DFT results

Compound, Symmetry, System, Theory, Remark, Result
m-hafnium oxide, -, "(Zr_Hf–Lu_Hf) defect complex, charge +1, spin 1, about C1 symmetry, nucleus: Hf with 7 O at 2.04 to 2.20 Å, 2.11 Å from the atom with the most spin", DD-PBE0 on HSE06 geometries, -, atomic spin population (Voronoi partitioning) -0.017 electrons
diamond cubic silicon, Fd-3m, "(Pt_Si–Ga_Si) defect complex, charge 0, spin 1/2, about Cs symmetry, nucleus: Pt with 3 Si at 2.33 to 2.35 Å and 1 Ga at 2.50 Å, part of the defect and with the most spin", DD-PBE0 on HSE06 geometries, -, atomic spin population (Voronoi partitioning) 0.198 electrons
diamond-cubic germanium, Fd-3m, "Crᵢ, at the measured lattice, charge +1, spin 5/2, about Td symmetry, nucleus: Ge with 4 Ge at 2.45 to 2.51 Å and 1 Cr at 2.86 Å, 2.86 Å from the atom with the most spin, mean of 6 alike", DD-PBE0 on HSE06 geometries, -, atomic spin population (Voronoi partitioning) 0.050 electrons
HZO, Pc, "(W_Hf–F_O) defect complex, polar orthorhombic phase, Hf and Zr in alternate (001) planes, charge -1, spin 1, on the O site with 2 Hf and 1 Zr at a mean 2.11 Å, about C1 symmetry, nucleus: W with 5 O at 2.05 to 2.25 Å, 1 F at 2.32 Å and 1 Zr at 2.81 Å, part of the defect and with the most spin", HSE06 hybrid DFT, -, atomic spin population (Voronoi partitioning) 1.581 electrons; s contribution to the site's PAW-sphere spin magnetisation 0.090 electrons; p-orbital spin population in the atom's PAW sphere 0.002 electrons; d-orbital spin population in the atom's PAW sphere 1.464 electrons
β-silicon carbide, -, "Au_Si, 3C polytype, charge +2, spin 1/2, about C3v symmetry, nucleus: Au with 4 C at 2.09 to 2.10 Å, part of the defect, 2.1 Å from the atom with the most spin", DD-PBE0 on HSE06 geometries, -, atomic spin population (Voronoi partitioning) 0.176 electrons
hexagonal lanthanum oxide, -, "(Hᵢ–Sr_La) defect complex, charge -1, spin 1/2, about Cs symmetry, nucleus: La with 7 O at 2.35 to 2.74 Å, 4.84 Å from the atom with the most spin, mean of 2 alike", r2SCAN on HSE06 geometries, this charge is never the stable one, atomic spin population (Voronoi partitioning) 0.004 electrons
zinc-blende SiGe, F-43m, "Fe on Si's site, an ordered alloy, charge -1, spin 5/2, about Td symmetry, nucleus: Si with 4 Ge at 2.39 to 2.40 Å, 7.85 Å from the atom with the most spin, mean of 12 alike", PBEsol on HSE06 geometries, the ground state is unsure, atomic spin population (Voronoi partitioning) 0.011 electrons
rutile SnO2, P42/mnm, "Al on Sn's site next to F on O's site, charge +1, spin 1/2, about Cs symmetry, nucleus: F with 2 Sn at 2.18 to 2.19 Å and 1 Al at 2.21 Å, part of the defect, 2.98 Å from the atom with the most spin", PBEsol on HSE06 geometries, -, atomic spin population (Voronoi partitioning) 0.000 electrons